Computed values

Compound & Space group & System & Method & Remark & Lowest optical phonon at the zone centre (negative if imaginary) [cm⁻¹] \\
\hline
PbCsCl3 & #160 & +0.5% biaxial strain in the (0001) plane & SevenNet-l3i5 (machine-learned potential) & - & 16.16 \\
ordered Ge0.375Si0.625 & #8 & +1.5% uniaxial strain along [100], other dimensions held & GFN1-xTB (tight binding) & - & 71.37 \\
Zn3CdS2Se2 & #160 & - & PBEsol & - & 37.45 \\
ordered Si0.5Ge0.5 & #53 & +4.5% shear strain between [100] and [010] & Tersoff (force field) & - & 117.4 \\
In2Al2Sb3As & R3m & on the lattice of Ga2Al2Sb3As & PBE & - & 21.68 \\
Nb5TaC2N4 & #12 & - & PET-OMAD-S (machine-learned potential) & - & -70.15 \\
Hg2Ca3 & #127 & - & AM05 & - & 52.20 \\
CoRuSi2 & #123 & - & PBEsol & - & 133.6 \\
Ni12PdFe2Mn & #166 & - & PET-OMat-S (machine-learned potential) & - & 93.21 \\
BiNaSSe & #109 & - & PBE & doubtful & -96.78 \\
Cu2CdGeSe4 & I-42m & - & PBE & - & 46.23 \\
PdTl2Cl4 & #123 & - & PBE & - & 25.34 \\
AlHf3C & #221 & - & LDA & - & 134.4 \\
Sn2NbS6 & #164 & - & rVV10 & - & 24.48 \\
In4GaPAs4 & I4mm & - & PET-OMat-S (machine-learned potential) & - & -60.03 \\
MgSrTe4 & #14 & - & PET-OMAD-S (machine-learned potential) & - & 15.97 \\